Q: What does r²SCAN+rVV10 give for an individual Y atom on the (111) surface of Au?
A: The distance to the nearest Au atom (at its lowest site) is 2.68 Å, the height above the clean surface's outermost atom (at its lowest site) is 1.86 Å, the Bader charge (at its lowest site) is 1.71 e, the magnitude of its Hirshfeld spin moment (at its lowest site) is 0.00 μB and the energy in the hcp hollow less that in the fcc hollow is -0.067 eV.